{"compound": "NiCrF₆", "space_group": "R3̄", "system": "on the lattice of NiMoF6", "method": "HSE06", "remark": "without LO-TO splitting", "highest zone-center phonon frequency [cm⁻¹]": 653}
{"compound": "Mg2ZnO3", "space_group": "P-3m1", "system": "on the lattice of Mg2CdO3", "method": "HSE06", "calculated band gap [eV]": 4.02}
{"compound": "Au4S4IBr3", "space_group": "P1", "method": "optB86b-vdW", "remark": "doubtful", "hole mass (harmonic mean over directions) [m_e]": 1.903}
{"compound": "Sc2InN3", "space_group": "C2/m", "method": "PET-OMAD-S (machine-learned potential)", "volume [Å³ per atom]": 11.6}
{"compound": "Ca₄SbTe₂Cl", "space_group": "I4/mmm", "method": "PET-MAD-S 1.6 (machine-learned potential)", "shear modulus (Hill average) [GPa]": 24.80, "Young's modulus (Hill average) [GPa]": 60.07, "elastic constant C11 [GPa]": 89.13, "elastic constant C12 [GPa]": 13.48, "elastic constant C13 [GPa]": 13.79, "elastic constant C33 [GPa]": 57.34}
{"compound": "CaLa2Ga3", "space_group": "P4/mmm", "method": "HSE06", "formation energy [eV per atom]": -0.55}
{"compound": "La₆N₂O₂Se₃S", "space_group": "Cm", "method": "r2SCAN", "static dielectric constant": 19.1}
{"compound": "CsNa₂As", "space_group": "Fm3̄m", "method": "PBEsol+D3", "remark": "without LO-TO splitting", "highest zone-center phonon frequency [cm⁻¹]": 159}
{"compound": "In₃Al₂Sb₅", "space_group": "R3m", "method": "r²SCAN+D3(BJ)-ATM", "remark": "doubtful: it includes the strain energy of another functional's geometry", "formation energy [eV per atom]": -0.21}
{"compound": "zinc-blende SiGe", "system": "+3.6% shear strain between [001] and [110]", "method": "PBEsol", "energy relative to the unstrained cell [meV/atom]": 6.011, "shear stress [GPa]": 2.518}
{"compound": "GaPbIO6", "space_group": "P312", "method": "r²SCAN+rVV10", "formation energy [eV per atom]": -1.18}
{"compound": "PdMn₃B₂", "space_group": "Fmm2", "method": "optB86b-vdW", "net magnetic moment [μB per atom]": 1.05}
{"compound": "Pt5Au", "space_group": "P4/mmm", "method": "r2SCAN", "remark": "without LO-TO splitting", "highest zone-center phonon frequency [cm⁻¹]": 182}
{"compound": "rock-salt ZnO", "space_group": "Fm-3m", "method": "HSE06+D3(BJ)", "calculated band gap [eV]": 2.54, "experimental value": "ZnO (phase not stated): band gap = 3.37 eV (direct, bulk, approximate)"}
{"compound": "V₂PdCuS₄", "space_group": "P3̄m1", "method": "r²SCAN+SOC", "formation energy [eV per atom]": -0.83}
{"compound": "ScAgCuMg", "space_group": "F-43m", "method": "SevenNet-l3i5 (machine-learned potential)", "shear modulus (Hill average) [GPa]": 22.63, "Young's modulus (Hill average) [GPa]": 61.55, "elastic constant C11 [GPa]": 92.68, "elastic constant C12 [GPa]": 63.47, "elastic constant C44 [GPa]": 30.36, "Poisson's ratio (Hill average)": 0.360}